First-principles data

According to r2SCAN meta-GGA, Mo$_2$NiRh$_9$ [P-1] has an average Mo Bader charge of 0.97 e, an average Ni Bader charge of 0.04 e and an average Rh Bader charge of -0.22 e.

According to r2SCAN meta-GGA, K$_3$Tl$_3$CoO$_8$ [R-3m] has a minimum cobalt–oxygen bond distance d$_{min}$ of 1.92 Å, a minimum thallium–oxygen bond distance d$_{min}$ of 2.26 Å and a minimum potassium–oxygen bond distance d$_{min}$ of 2.67 Å.

According to r2SCAN meta-GGA, Y6As2PS3 [C2/m] has an E$_f$ of -2.10 eV/atom.

At the HSE06 hybrid DFT level, Cu$_2$MgSe$_2$ [Pnnm] shows a theoretical energy gap of 1.12 eV.

At the r2SCAN+rVV10 level, C$_6$H$_2$N$_3$Cl$_3$ [P2$_1$] shows an energy above the convex hull of 337 meV atom⁻¹, a cohesion energy of 4.84 eV/atom and a ρ of 1.90 g/cm^3.

According to r2SCAN meta-GGA, Ag3Zn4Al4 [P-1] has a minimum zinc–aluminum bond distance d$_{min}$ of 2.66 Å, a minimum Zn–Zn interatomic distance of 2.69 Å, a minimum silver–aluminum bond distance d$_{min}$ of 2.70 Å and a minimum silver–zinc bond distance d$_{min}$ of 2.72 Å.

According to r2SCAN meta-GGA, Sr$_2$SnS$_3$F$_2$ [Pnma] has a 11 component of the elastic stiffness tensor in Voigt notation of 93.8 GPa, a 12 component of the elastic stiffness tensor in Voigt notation of 38.7 GPa, a 13 component of the elastic stiffness tensor in Voigt notation of 22.8 GPa, a 22 component of the elastic stiffness tensor in Voigt notation of 92.8 GPa, a 23 component of the elastic stiffness tensor in Voigt notation of 37.1 GPa and a 33 component of the elastic stiffness tensor in Voigt notation of 75.4 GPa.

At the r2SCAN+U level, orthorhombic RbK2MoO4 [No. 42] shows an energy above the convex hull of 13 meV atom⁻¹ and a ρ of 3.45 g/cm^3.